Compound	Symmetry	Case	Functional	Remark	Result
Ru2 Si1	Pnma, orthorhombic	free-standing [100] NW (diameter 0.87 nm), wire stoichiometry Ru₁₆Si₈, 24 atoms in the 1D unit cell, temperature 300 K, axial current flow	PBEsol + non-self-consistent spin-orbit coupling on rescaled r2SCAN geometries	not checked against measurements; partly reconstructed from the ideal cut	ballistic conductance 2.22 G₀; ballistic conductance per cross-sectional area 0.293 ×10¹⁵ S/m²; ratio to the bulk's ballistic conductance per area 0.597; ratio to the bulk's conductivity (at the same constant relaxation time) 0.469
amorphous In-Ga oxide (In:Ga = 1:2)	-	O atom (bonded to 1 In and 2 Ga; 2.26 Å from the defect) at interstitial H (charge -1; as a hydroxyl; nearest metals Ga at 2.4 Å, In at 2.8 Å, Ga at 2.9 Å, Ga at 3.1 Å and Ga at 3.4 Å)	r²SCAN	not checked against measurements; a learned potential made the glass; metals trap two of the electrons, and in HSE06 such forms are almost never as stable as charge +1; without the cell's charged background, about 0.2 eV higher per unit of positive charge; with the core hole its sign may differ	initial-state O 1s binding-energy shift (relative to its element's mean in the defect-free film) -0.39 eV; initial-state O 1s binding-energy shift (relative to the same atom without the defect) -0.10 eV
(101̄0) surface of AlN, otherwise clean	-	reaction AlCl3(g) + NH2* → NH(AlCl2)* + HCl(g) (exchange with a surface group; the two bonds swap partners) at a surface Al atom, with H bound to one N next to the site, in a cell of 1.23 nm²	HSE06-D3(BJ)//r2SCAN+rVV10	not checked against measurements	adsorption energy before reaction (negative if bound) -3.50 eV; reaction energy (from the separated reactants to the separated products) -1.96 eV
R3m-phase InGaZnO₄ doped on the Ga site at Sb/(Sb + Ga) = 25 at.% (3.1×10²¹ Sb atoms/cm³)	-	crystalline, Ga and Zn in distinct layers, ordered neutral dopants, lattice constants fixed at pristine r2SCAN values, dopant site symmetry m, SOC neglected	TASK on r2SCAN geometries	not checked against measurements	shift on doping of the lowest level into which the conduction band edge splits -3.046 eV; spectral weight of the lowest level into which the conduction band edge splits 7 %; shift on doping of the second-lowest level into which the conduction band edge splits 0.819 eV; spectral weight of the second-lowest level into which the conduction band edge splits 69 %
Si2 Zr1	Cmcm, orthorhombic	Irᵢ diffusion, c < a < b setting	optB86b-vdW on r2SCAN geometries	not checked against measurements	migration barrier (along [100]) 3.17 eV; upper bound on the migration barrier (within the (010) plane) 3.23 eV; upper bound on the migration barrier (in all three dimensions) 5.78 eV; solution energy at the highest saddle (against bulk Ir) 2.35 eV
Si3Ge (P-4m2) with Tl on 12.5% of the Ge sites (1.5×10²¹ cm⁻³)	-	ordered alloy, periodic array of neutral dopants, at the undoped r2SCAN lattice, no spin-orbit coupling	HSE06 on r2SCAN geometries	not checked against measurements	dopant scattering potential for holes (rms matrix element times cell volume, between states 0.81 Å⁻¹ apart and 0.34 eV from the band edge) 180 eV Å³
Ge-I	-	substitutional mercury atom, charge state 0, total spin S = 1, near-C₃ᵥ symmetry, experimental lattice constants	PBEsol on HSE06 geometries	the ground state is unsure; probably depends on the cell's size; sensitive to the k-mesh	net spin on all the Ge atoms 1.86 electrons; net spin on all the Hg atoms 0.14 electrons
TiN/o-HfO₂/TiN stack in short circuit ((001)-oriented Pca2_1 film, Ti-terminated (111) electrodes)	-	8 cation planes thick, rock-salt TiN strained to fit the film, abrupt single-domain model, polarization counted from cubic fluorite, with 1/2 O added for each outermost cation at its top interface, at the bottom electrode	spin-polarized r2SCAN+rVV10 on geometries relaxed without spin	the same calculation in r2SCAN+rVV10 missed its lab check; includes any change in the interface's bonding	change in the electron barrier on polarization switching (pointing away from the electrode minus toward it) -0.28 eV
OH adsorbed on amorphous Ta2O5 with 4.7 OH per nm²	-	0.79 intact molecules per nm²	r2SCAN+rVV10	one small patch, and a learned potential made the glass; the surface is metastable, as it has a lower form; at best metastable, as a reacted form is lower in r2SCAN+rVV10	deformation energy of the surface 3.41 eV; deformation energy of the adsorbate 0.01 eV; interaction energy of the deformed adsorbate and surface -4.69 eV; nonlocal dispersion term of the adsorption energy -0.06 eV; zero-point energy change on adsorption 0.14 eV; highest harmonic wavenumber of the adsorbate 3854 cm-1
4H-SiC	P6₃mc, hexagonal	chlorine-fluorine pair (Cl_{C}–Fᵢ), at the h site of C, total magnetic moment 1 μ_B for q = +1 and 0 μ_B for q = 0	HISS	this method missed its lab check	transition level above valence band (+1/0) 2.94 eV; transition level below conduction band (+1/0) 0.74 eV
A-La₂O₃	-	silicon-vacancy pair (Si_{La}–V_{La}), charge -1, spin 1/2, about C1 symmetry, nucleus: La with 7 O at 2.37 to 3.04 Å, 3.04 Å from the atom with the most spin	r2SCAN on HSE06 geometries	this charge is never the stable one	net spin on the atom (in its Voronoi cell) -0.001 electrons
La/P-codoped HfO₂ in the antipolar Pbca phase, 9.38 cation% La and 9.38 cation% P	-	no applied stress, one SQS realization with cell contents Hf₂₆La₃P₃O₆₄	r2SCAN+rVV10	not checked against measurements	computed band gap (counting any defect levels) 4.16 eV